First-principles data

Compound, System, Method, Remark, "Core-level Zn 2p3/2 binding energy (from the vacuum level of the adsorbate-free surface, calibrated to one measured line) [eV]"
clean (10-10) surface of wurtzite ZnO, "surface Zn atom (bonded to 3 O, and to N of the adsorbate; 0.1 Å above the adsorbate-free surface's top heavy atom) beside the adsorbed product of the step SiH3* → SiH2* + H* (earlier: SiH3(NiPr2) dissociates at its bond to NiPr2), coverage 0.75 per nm²", PBEsol ΔSCF on r2SCAN+rVV10 geometries, "its lab check passed, but had no case like this; its calibration, in a metal, may not carry over; the product may have lower forms", 1025.94